Calculated properties

* Rh3Pb2Se2 (R-3m, No. 166), r2SCAN structure: DFT-r2SCAN average carrier speed at the Fermi level 3.67 ×10⁵ m/s
* amorphous In-Ga oxide (In:Ga = 3:1), Ga atom (bonded to 4 O at 1.81 to 1.90 Å) (the lower in coupling of 2 such), defect-free, quenched sample 2: DFT-r2SCAN (remark: such values missed their lab check; a learned potential made the glass) ⁷¹Ga quadrupolar coupling constant C_Q -11.2 MHz, EFG tensor asymmetry 0.82
* anatase TiO2 with 1 Y for Ti and 1 Cl for O in 16 formula units, lowest arrangement found, stress-free, space group Pm, the ideal anatase cell's axes a ≤ b: r2SCAN+rVV10 (remark: not checked against measurements) unit cell parameter a 3.803 Å, unit-cell edge length b 3.835 Å, lattice constant c 9.727 Å, volume per formula unit 35.46 Å^3, max(abs(α − 90°), abs(β − 90°), abs(γ − 90°)) 0.6 °
* Mg2Ru5B4 (Pbam, No. 55), r2SCAN structure, axes c < a < b: LAK + Boltzmann transport with a constant mean free path (remark: not checked against measurements) transverse ordinary magnetoresistance Δρ/ρ_0 (three-axis mean, B × mean free path = 100 T·nm) 2.8 %, transverse ordinary magnetoresistance Δρ/ρ_0 (three-axis mean, B × mean free path = 1000 T·nm) 53 %, orbital LMR at B × MFP = 100 T nm (mean of three axes) 0.91 %, orbital LMR at B × MFP = 1000 T nm (mean of three axes) 16 %
* a-InGaZnO4 with OH coverage of 6.9 nm⁻², C atom (in a molecule with no bond to the surface; bonded to 3 H and Si; one of 6 alike) of intact adsorbed SiMe3(NHSiMe3), coverage 0.86 per nm²: HSE06 ΔSCF on r2SCAN+rVV10 geometries (remark: its lab check passed, but had no case like this; one small patch, and a learned potential made the glass; the surface is metastable, as it has a lower form) C 1s core ionization energy (relative to the vacuum level of the surface with no adsorbate, calibrated using one experimental peak) 289.33 eV
* pristine Ru(0001), C atom (bonded to H and 2 N, and to Ru of the surface; one of 2 alike) of intact adsorbed 1,2,4-triazole, coverage 0.99 per nm²: r2SCAN ΔSCF on r2SCAN+rVV10 geometries (remark: not checked against measurements) core-level C 1s binding-energy shift (relative to C bonded to H and 2 N in gaseous triazole, 1.32 and 1.36 Å from its heavy neighbours, after adding the adsorbate-free surface's work function) -1.30 eV, initial-state part of the C 1s shift (relative to C bonded to H and 2 N in gaseous triazole, 1.32 and 1.36 Å from its heavy neighbours, after adding the adsorbate-free surface's work function) 2.32 eV, final-state (screening) part of the C 1s shift (relative to C bonded to H and 2 N in gaseous triazole, 1.32 and 1.36 Å from its heavy neighbours, after adding the adsorbate-free surface's work function) -3.62 eV
* ordered Hf0.5Zr0.5O2 (P2_1, No. 4), point defect Zn_i, an ordered alloy: G₀W₀@r2SCAN + r2SCAN relaxation energies (remark: a lower state may be missing; the host's gap may be too narrow; not converged with the cell's size; not checked against measurements) trap level E_t − E_v (0/+2) 4.43 eV
* methyl-terminated amorphous SiO2 (model SiOCH, 2.8 Si-CH3 nm⁻² and 1.4 OH nm⁻²) with MoO2Br2 chemisorbed via O-H* + MoO2Br2 → O-MoO2Br* + HBr, reaction MoO2Br* + H2 → MoHOBr(OH)*, 1.45 nm² cell, gas at 10 Pa: transition-state theory on optB88-vdW//r2SCAN+rVV10 (remark: not checked against measurements; one patch of a glass that a learned potential made; the slab may have a lower form; with estimated vibrations) log10 of the rate constant from the adsorbed state in s⁻¹ at 250 °C -6.2
* cubic BAs (F-43m), Ni on B's site: DFT-r2SCAN (remark: this charge state isn't settled) Bader charge on Ni for defect charge state q = -1 0.05 e
* gas-phase dissociation tBuCOOH → (CH3)3CCO2 + H, parent molecule: pivalic acid: r2SCAN-D4//ωB97X-D3(BJ) (remark: not checked against measurements) dissociation energy at 0 K 4.21 eV
* SiH3OC(CH3)(CHC(CH3)(O))(a) → SiH2OC(CH3)(CHC(CH3)(O))(a) + H(a) on rhodium(111): optB88-vdW//rev-vdW-DF2 (remark: the same calculation in rev-vdW-DF2 missed its lab check; a lower, chelated state may have been missed; the path may rise further; the barrier may be far too high, as the path may not begin at the reactant's lowest pose; it probably has a faster way to split; only an estimate, as no saddle converged; a reactant or product has no intact minimum; further bonds break past the saddle) activation energy (E_a) relative to the adsorbed reactant state 0.91 eV
* BH2OC(CH3)(CHC(CH3)(O)) on the (110) surface of molybdenum: optB88-vdW//rev-vdW-DF2 (remark: the same calculation in rev-vdW-DF2 missed its lab check on binding energies) G_ads (harmonic), 10 Pa, 200 °C -1.79 eV, G_ads (harmonic), 10 Pa, 300 °C -1.46 eV, G_ads (harmonic), 10 Pa, 400 °C -1.14 eV
* HNMe2 adsorbed on Si0.5Ge0.5(100)-(2×1), with one H on each dimer atom, coverage 0.82 per nm², intact: r2SCAN+rVV10 (remark: one random arrangement of the alloy) closest nonbonded contact between adsorbate H and surface Ge 2.99 Å
* titanium-doped wurtzite Al0.67Sc0.33N (12.5% of the cation sites) with 4.17% compensating cation vacancies, stress-free, one quasi-random Al24Sc16Ti6N48 cell, single domain: DFT-HSE06 (remark: the same calculation in r2SCAN+rVV10 missed its lab check) 33 component of the piezoelectric strain tensor d 66.9 pm/V, 31 component of the piezoelectric strain tensor d -21.9 pm/V, 15 component of the piezoelectric strain tensor d -0.8 pm/V, d33,f of a substrate-clamped film along the c axis 25.30 pm/V
* gas-phase reaction Hf(CH3)2Cp2 + C6H5OH → Hf(OC6H5)(CH3)2Cp + CpH, second reactant: a molecular model of a phenolic hydroxyl; surface modeled: an oxidised carbon mask, or a resist: ωB97X-D3(BJ) first reactant's reacting Hf–C bond length 2.50 Å, MBO(Hf–C) for the reacting bond in the first reactant 1.67, Hirshfeld partial charge on the Hf atom of the first reactant 0.53 e, internuclear distance of the reacting H–O bond in the second reactant 0.96 Å, Mayer's bond order for the reacting hydrogen-oxygen bond in the second-listed reactant 0.96
* vacuum-separated ZrO2 (001) slab containing 6 cation planes and constructed from the tetragonal structure (space group P42/nmc), indexed on a 3.6 × 3.6 × 5.2 Å cell, with 1 × (O replaced by NH) on each face per 26 Å² cell: r2SCAN+rVV10 (remark: not checked against measurements) percentage change from bulk in the separation of cation layers 1 and 2 (labelled from the surface inwards, mean of upper and lower faces) 0.5 %, percentage change from bulk in the separation of cation layers 2 and 3 (labelled from the surface inwards, mean of upper and lower faces) 0.7 %, percentage change from bulk in the separation of cation layers 3 and 4 (labelled from the surface inwards, mean of upper and lower faces) 0.5 %